| Formula | System | Theory | Remark | Result |
|---|---|---|---|---|
| Ba:ZrO2 in the antipolar Pbca phase, 6.25 cation% Ba, with compensating V_O on 3.12% of O sites | in-plane lattice fixed to the polar phase's (111) plane at 0% biaxial strain, most stable orientation of this phase, one Zr30Ba2O62 special quasirandom structure | DFT-LDA | not checked against measurements | calculated band-gap energy (counting any defect levels) 3.68 eV |
| layered hexagonal (held flat) Al0.75Sc0.25N with Zr on 6.25% of the cation sites and compensating vacancies on 2.08% of the cation sites | clamped to the wurtzite phase's (0001) plane at -1% biaxial strain, one quasi-random Al32Sc12Zr3N48 cell | HSE06 on r2SCAN+rVV10 geometries | this method missed its lab check | calculated band-gap energy (counting any defect levels) 2.68 eV |
| rock salt GaN with Zn on 12.5% of the cation sites and W on 4.17% of the cation sites | stress-free, one quasi-random Ga40Zn6W2N48 cell | HSE06 on r2SCAN+rVV10 geometries | this method missed its lab check | calculated band-gap energy (counting any defect levels) 2.21 eV |
| Al-doped monoclinic Hf0.5Zr0.5O2 (P21/c) with Al on 6.25% of cation sites and charge-compensating vacancies on 1.56% of O sites | in-plane lattice fixed to the polar phase's (001) plane at +1% biaxial strain, most stable orientation of this phase, one Hf15Zr15Al2O63 special quasirandom structure | HSE06 on r2SCAN+rVV10 geometries | not checked against measurements | calculated band-gap energy (counting any defect levels) 5.42 eV |
| cation-codoped polar orthorhombic ZrO2 containing Zn (6.25% of cation sites) and W (6.25% of cation sites) | unstressed, disorder represented by a single Zr28Zn2W2O64 quasirandom cell | DFT (PBEsol) | not checked against measurements | calculated band-gap energy (counting any defect levels) 2.57 eV |
| zinc blende AlN with Be on 12.5% of the cation sites and Ti on 12.5% of the cation sites | stress-free, one quasi-random Al36Be6Ti6N48 cell | DFT (PBEsol) | the same calculation in HSE06 missed its lab check | calculated band-gap energy (counting any defect levels) 2.17 eV |
| wz-GaN:Li,Si with 8.33% Li and 16.7% Si as percentages of all cation sites | zero stress, single Ga36Si8Li4N48 SQS, lowest-energy unconstrained switching path found, 48 f.u. reversed | HSE06 on r2SCAN+rVV10 geometries | - | calculated band-gap energy (at the transition state) 2.23 eV |
| HfO2 (polar orthorhombic Pca2₁) doped with Al on 12.5% of the cation sublattice and charge-balanced by vacancies on 3.12% of O sites | in-plane lattice fixed to the polar phase's (111) plane at -2% biaxial strain, most stable orientation of this phase, one Hf28Al4O62 special quasirandom structure | DFT (PBEsol) | not checked against measurements | calculated band-gap energy (counting any defect levels) 3.71 eV |
| layered hexagonal (held flat) AlN with Hf on 6.25% of the cation sites and compensating vacancies on 2.08% of the cation sites | clamped to the wurtzite phase's (0001) plane at -1% biaxial strain, one quasi-random Al44Hf3N48 cell | HSE06 on r2SCAN+rVV10 geometries | this method missed its lab check | calculated band-gap energy (counting any defect levels) 3.91 eV |
| bilayer of GaSe-type GaInS2 (S-Ga-In-S from the bottom) on PtSe2 in AbC BaaB stacking | anion positions in capital letters, lowest plane first, strained to remove the lattice mismatch | HSE06 on r2SCAN+rVV10 geometries | not checked against measurements | calculated band-gap energy 1.94 eV |
| Hf0.5Zr0.5O2 (polar orthorhombic, No. 29) doped with La on 6.25% of cation sites and H on 3.12% of anion sites | σ = 0, Hf15Zr15La2O62H2 SQS (one configuration), homogeneous P reversal through Pbcm, O anions traversing the metal planes | HSE06 on r2SCAN+rVV10 geometries | - | calculated band-gap energy (at the transition state) 5.58 eV |
| B1 SrO with 2 substitutional Mg on the Sr sublattice per 16-formula-unit supercell | single stress-free SQS cell, Cm | HSE06 on r2SCAN+rVV10 geometries | not checked against measurements | calculated band-gap energy 4.97 eV |
| wz-AlN:Li,V with 12.5% Li and 12.5% V as percentages of all cation sites | no applied stress, one quasirandom Al36Li6V6N48 supercell, single-domain homogeneous reversal by way of the h-BN-type structure | HSE06 on r2SCAN+rVV10 geometries | a structure wasn't relaxed in its final electronic state; a structure has almost no gap, so the k-mesh may be too coarse; an electronic state is unsure | calculated band-gap energy (at the transition state) 0.66 eV |
| a bilayer of MoSSe (S-Mo-Se from the bottom) on MoSSe (Se-Mo-S from the bottom) in AbA BcB stacking | under a vertical pressure of 1 GPa, sites lettered from the bottom, anions in capitals | DFT-LDA | not checked against measurements | calculated band-gap energy 0.66 eV |